First-principles data

HSE06 run on MgScHf(1 0 0) surface (space group P4/nmm), film 6.3 angstroms in thickness finished: calculated E_gap = 0.0 eV
HSE06 run on Y6CoSn2 (space group P31m), neutral Sn vacancy, 27-atom cell finished: density of states N(E) averaged over approximately E_F ± 0.4 eV = 0.913 states/eV per atom